According to HSE06 hybrid DFT, Sr on Hf's site next to interstitial Li in monoclinic HfO2 (space group P21/c) (charge 0, spin 1/2, about C1 symmetry) (remark: this charge is never the stable one) has a net spin magnetization summed over all Hf sites of -0.03 electrons, a net spin magnetization summed over all Li sites of 0.00 electrons, a net spin magnetization summed over all O sites of 1.02 electrons and a net spin magnetization summed over all Sr sites of 0.01 electrons. At the transition-state theory with Eckart tunneling on PW6B95-D3(BJ)//ωB97X-D3(BJ) (ωB97X-V for some structures) level, the gas-phase oxidative addition Ru(PhEt) + HF → RuH(PhEt)F (PhEt: ethylbenzene) (remark: the same calculation in ωB97M-V missed its lab check on rates; needs a change of spin, so may be far slower; may be far slower at low pressure; a path in another spin may be far faster) shows a log10 k (k in cm³ molecule⁻¹ s⁻¹, 100 °C, triplet path, high-pressure limit) of -16.6, a log10 k (k in cm³ molecule⁻¹ s⁻¹, 200 °C, triplet path, high-pressure limit) of -15.8, a log10 k (k in cm³ molecule⁻¹ s⁻¹, 300 °C, triplet path, high-pressure limit) of -15.1 and a log10 k (k in cm³ molecule⁻¹ s⁻¹, 400 °C, triplet path, high-pressure limit) of -14.7. At the transition-state theory on r2SCAN+rVV10 level, the etch step (*N)2SiF2 + HCl(g) → (*N)SiClF2 + *NH (HCl breaking the Si-N back bond; once the site has reacted with 1 HF; the site also has a dative bond to *NH2) on (0001) surface of β-Si3N4 terminated by F (6.0 nm⁻²) and NH (6.0 nm⁻²) (1.50 nm² supercell) (remark: this method missed its lab check on barriers) shows a log10 of the reaction rate per free site in s⁻¹ from the gas phase at 1 Torr and 25 °C of -30.4, a log10 of the reaction rate per free site in s⁻¹ from the gas phase at 1 Torr and 250 °C of -16.6, a log10 of the reaction rate per free site in s⁻¹ from the gas phase at 1 Torr and 600 °C of -9.1, a log10 of the forward rate constant (s⁻¹) at 25 °C, starting from the adsorbed reactant of -26.5, a log10 of the forward rate constant (s⁻¹) at 250 °C, starting from the adsorbed reactant of -10.4 and a log10 of the forward rate constant (s⁻¹) at 600 °C, starting from the adsorbed reactant of -1.8. According to RPBE//rev-vdW-DF2, Ru(C2H5)Cp(CO)2* → Ru(CH3CH)Cp(CO)2* + H* on Ru(10-15) precovered with 8.9 NH per nm² (1.69 nm² surface supercell) has a transition-state energy referenced to the vapour-phase reactant of 1.72 eV. At the ωB97M-V/SMD//B3LYP-D4 with 12 explicit outer waters level, the reaction of [TiO(OH)4]²⁻ with C9H7NO in water to give [TiO(C9H6NO)(OH)3]²⁻ and H2O (ligand, in any protonation state: 8-hydroxyquinolinate) (remark: not checked against measurements, and ωB97M-V/SMD's mean absolute error on binding constants is 2.5 log units) shows a log K value for the reaction at 25 °C of 8.3 and a standard reaction Gibbs energy at 25 °C of -47.6 kJ mol⁻¹. At the ωB97M-V//ωB97X-D3(BJ) level, the gas-phase ligand exchange between Hf(N(CH3)2)4 and SiH(CH3)3 yielding HfH(N(CH3)2)3 and Si(CH3)3(N(CH3)2) (remark: not checked against measurements) shows an enthalpy of activation at 298 K (singlet pathway, from separated reactants) of 36.8 kJ mol⁻¹. According to PBE0-D3(BJ)/SMD//B3LYP-D4, cleavage of the Si–O bond in Si(CH3)F2-OSiH3, a molecular model of low-k organosilicate glass, by aqueous HF + H3O⁺ (explicit solvation by 3 extra waters, 1 molar etchant in preassociated form, associative channel) (remark: this method missed its lab check) has a product-complex free energy at 25 °C, referenced to the free reactants of 29.9 kJ mol⁻¹. According to r2SCAN+rVV10, a loss peak (mostly the O-H stretch of hydrogen-bonded OH bonded to two Al; the higher in wavenumber of 2 such) in the infrared difference spectrum (after less before, reacting groups only, field normal to the surface, 20 cm-1 line width) of the step O-SiMe3* + ZnEt2 → O-ZnEt* + SiMe3Et (earlier: SiMe3(NMe2) binds at O-H and loses NMe2 as HNMe2) on hydroxylated α-Al2O3(0001) surface with 15.3 bridging OH groups per nm² (1.4 nm² supercell) (remark: such values missed their lab check in r2SCAN+rVV10; the product may have lower forms) has a harmonic vibrational frequency of 3861 1/cm. According to HSE06 + one-dimensional multiphonon theory, the Mg_Al-H_i complex in AlN (total magnetic moment 0 μB for q = 0 and 1 μB for q = -1, metastable configuration at q = -1) (remark: one charge is never the lowest (negative U); one vibration describes it poorly; from an extrapolated curve; such values missed their lab check badly, and real capture can be far faster) has an electron trapping cross-section at 300 K, direct multiphonon mechanism, trap charge 0 before capture of 6.6e-21 cm², an electron trapping cross-section at 150 K, direct multiphonon mechanism, trap charge 0 before capture of 4.1e-21 cm², an electron trapping cross-section at 450 K, direct multiphonon mechanism, trap charge 0 before capture of 7.1e-20 cm², a direct multiphonon electron capture coefficient at 300 K for the defect in charge state 0 of 1.4e-13 cm³/s and a thermal activation energy of σn near 300 K, electron capture at q = 0 of 0.10 eV. According to transition-state theory on PBEsol with r2SCAN+rVV10's prefactor, an adsorbed Pt monomer on ML 1T-PtSe2 (remark: the same calculation in r2SCAN+rVV10 missed its lab check on barriers; only a scale, as the barrier is under 3 kT) has a hopping rate per path in the easiest direction at 400 °C of 8.4e+10 s⁻¹. According to ωB97M-V//ωB97X-D3(BJ), the gas-phase dissociation NbCl4(OiPr)⁻ → NbCl3(OiPr) + Cl⁻ (remark: not checked against measurements) has an energy change on dissociation at 0 K of 2.43 eV. At the DFT (PBEsol) level, the band of the O-H stretch of OH bonded to Hf (the lower in wavenumber of 2 such; one mode per cell) at the reacting site after the step O-H* + O-Hf(OH)3* → (O)2Hf(OH)2* + H2O (earlier: HfCl4 binds at O-H and loses Cl as HCl, then H2O replaces the grafted group's Cl with OH, releasing HCl (three times)) on a-SiO2 (4.1 OH/nm²) (1.5 nm² supercell) (remark: not checked against measurements; one small patch, and a learned potential made the glass; the product may have lower forms) shows a per-cell infrared absorption intensity for light polarized normal to the surface of 5.8 km/mol.